PBEsol predicts that the cubic Cu1 Ta3 (111) surface (Pm-3m) (4.6 Å thick film) has a density of states within about 0.2 eV of the Fermi energy of 1.361 states/eV per atom.
MACE-MPA-0 (machine-learned potential) gives B_Si in sinoite (Si₂N₂O) (sublattice concentration 1/12) a ΔE_sub of 1.60 eV.